Nb2Ni3Al (space group P63/mmc) / PBEsol / c33 374.8 GPa / c44 79.44 GPa / Γ-point frequency of the computational cell's topmost phonon branch 430.9 cm^-1 / Poisson's ratio (Hill) 0.292 / polycrystalline P-wave velocity 6.425 km s⁻¹ / shear sound speed (polycrystalline) 3.484 km s⁻¹
Li2HOCl (space group P4mm) / rVV10 / c33 23.62 GPa / c44 17.00 GPa / Poisson's ratio (Hill) 0.292
tetragonal AlCd2CuSe4 (space group I-4, no. 82) / r2SCAN / c33 74.95 GPa / c44 30.41 GPa / Poisson's ratio (Hill) 0.341 / polycrystalline P-wave velocity 4.128 km s⁻¹ / shear sound speed (polycrystalline) 2.030 km s⁻¹ / elastic-constant Debye temperature T_D 232.1 K
hexagonal As2AuHf6 (space group P-62m, no. 189) / PBEsol / c33 195.5 GPa / c44 88.83 GPa / Poisson's ratio (Hill) 0.291 / polycrystalline P-wave velocity 4.212 km s⁻¹ / shear sound speed (polycrystalline) 2.288 km s⁻¹ / elastic-constant Debye temperature T_D 283.5 K
tetragonal NbSnZr (space group I4/mmm, no. 139) / PBEsol / c33 241.2 GPa / c44 45.84 GPa / Poisson's ratio (Hill) 0.351
Ba2Sr2Cu (space group P4/mmm) / PBEsol / c33 28.27 GPa / c44 8.72 GPa / Poisson's ratio (Hill) 0.272
tetragonal Au2SrZn2 (space group I4/mmm, no. 139) / PBEsol / c33 108.3 GPa / c44 23.88 GPa / Poisson's ratio (Hill) 0.390
tetragonal As5In6Sb (space group P-4m2, no. 115) / LDA / c33 79.53 GPa / c44 34.96 GPa / Poisson's ratio (Hill) 0.299 / empirically estimated Vickers hardness 3.988 GPa
rhombohedral AlCrGaInO6 (space group R3, no. 146) / r2SCAN / c33 320.7 GPa / c44 106.2 GPa / Γ-point frequency of the computational cell's topmost phonon branch 693.6 cm^-1 / largest local magnetic moment (spin contribution) 2.550 μB / orbital moment m_orb of the most strongly magnetic element -0.024 μB / energy of mixing ΔE_mix (reference states: In2CrAlO6 and Ga2CrAlO6, both in space group R3) 17.70 meV per atom
hexagonal Ag2CaIn (space group P6_3/mmc, no. 194) / PBEsol / c33 95.73 GPa / c44 22.55 GPa / Poisson's ratio (Hill) 0.317 / polycrystalline P-wave velocity 3.774 km s⁻¹ / shear sound speed (polycrystalline) 1.952 km s⁻¹ / elastic-constant Debye temperature T_D 232.3 K
Mo2V3Co (space group R-3m) / r2SCAN / c33 407.1 GPa / c44 60.22 GPa / Poisson's ratio (Hill) 0.355 / polycrystalline P-wave velocity 6.400 km s⁻¹ / shear sound speed (polycrystalline) 3.036 km s⁻¹ / elastic-constant Debye temperature T_D 427.3 K
Rb2MgSnTe4 (space group I-42m) / r2SCAN / c33 48.57 GPa / c44 9.51 GPa / Poisson's ratio (Hill) 0.246 / polycrystalline P-wave velocity 2.624 km s⁻¹ / shear sound speed (polycrystalline) 1.522 km s⁻¹ / elastic-constant Debye temperature T_D 150.8 K